Computed values

| crystal | symmetry | system | functional | compression modulus [GPa] |
|---|---|---|---|---|
| Fe7Co2 | P-3m1, trigonal | - | EAM (force field) | 180 |
| Ag7In | Pmmm | on the lattice of Ag7Al | r2SCAN meta-GGA | 129 |
| Nb2RuMo | P4/mmm, tetragonal | - | r2SCAN meta-GGA | 240 |
| MnTiSb2 | P-3m1 | - | HSE06 hybrid DFT | 69 |
| Rh5Pt | Cmmm | - | DFT (PBEsol) | 295 |
| Ta4VMn5 | P4/mmm, tetragonal | - | HSE06 hybrid DFT | 255 |
| Hf2ZrVN4 | Pmmm, orthorhombic | same cell size and shape as Hf2ZrTiN4 | r2SCAN meta-GGA | 261 |
| UNi2P2 | P4/nmm, tetragonal | - | MACE-MPA-0 (machine-learned potential) | 147 |